DFT results

Crystal; Space group; Functional; Result
α-ThSi2-type LaSi2; I41/amd; DFT-r2SCAN; "mean Bader charge (La) 1.43 e; mean Bader charge (Si) -0.71 e"
Gd-Rh-Ag compound Gd3Rh2Ag; P4/mmm, No. 123; DFT-r2SCAN; formation energy -0.61 eV/atom
BiGeTe3; C2/m; r2SCAN+rVV10; "interband ε2 (3 eV) 20; interband ε2 (5 eV) 3.7"
Mg-Ni-Ir compound Mg8Ni2Ir; C2/m, No. 12; DFT-r2SCAN; "interband ε2 (0.5 eV) 89; interband ε2 (0.75 eV) 60; interband ε2 (1 eV) 33; interband ε2 (1.25 eV) 22; interband ε2 (1.5 eV) 22; interband ε2 (2 eV) 17"
hafnium zirconium iridium antimonide HfZrIr2Sb2; Pm, No. 6; DFT-r2SCAN; "electrons per atom (filled shells, Hf 5d) 3.0; band centre from the valence band top (filled shells, Hf 5d) -2.41 eV; electrons per atom (filled shells, Zr 4d) 3.0; band centre from the valence band top (filled shells, Zr 4d) -2.25 eV; electrons per atom (filled shells, Ir 5d) 8.1; band centre from the valence band top (filled shells, Ir 5d) -2.87 eV"
Mg-Ti-Rh-Zn compound MgTiRhZn; P4mm, No. 99; DFT-r2SCAN; "electrons per atom (filled shells, Ti 3d) 3.0; band centre from the Fermi level (filled shells, Ti 3d) -2.16 eV; electrons per atom (filled shells, Rh 4d) 8.5; band centre from the Fermi level (filled shells, Rh 4d) -3.07 eV; electrons per atom (filled shells, Zn 3d) 10; band centre from the Fermi level (filled shells, Zn 3d) -7.39 eV"
hafnium niobium telluride Hf2NbTe; P4/mmm, No. 123; DFT-r2SCAN; volume 20.8 Å³/atom
magnesium iridium germanide MgIr2Ge; P4/mmm, No. 123; DFT-r2SCAN; states at the Fermi level 0.31 per eV per atom
Rb2(N3)Br; P4/mbm, No. 127; r2SCAN+rVV10 shifted to the HSE06 gap; "onset of direct absorption at 1 per μm 5.65 eV; computed onset above band gap 0.42 eV; onset of direct absorption at 10 per μm 6.02 eV; direct absorption at 589 nm 0.00 per μm; efficiency of an ideal solar cell 0.5 μm thick by direct absorption 0.0 %"
Ba3FeRu2O9; P63/mmc; r2SCAN+U; volume 13.4 Å³/atom
C22H34Cu2I2O4S4; C2/m, No. 12; r2SCAN+rVV10; "elastic constant (C11) 21.6 GPa; elastic constant (C12) 7.6 GPa; elastic constant (C13) 5.1 GPa; elastic constant (C22) 37.8 GPa; elastic constant (C23) 10.8 GPa; elastic constant (C33) 26.4 GPa"
strontium actinium manganese oxide Sr3AcMn2O8; Amm2, No. 38; r2SCAN+U; computed band gap with spin-orbit coupling 0.00 eV